{"compound": "substitutional Cu on the Al sublattice at the (211) twin boundary in θ-CuAl2", "system": "substituting on the most open Al site, one antisite atom per 0.74 nm²", "method": "r²SCAN", "remark": "not checked against measurements", "impurity segregation energy with respect to a substitutional lattice site in bulk CuAl2 (negative if bound) [eV]": -0.19}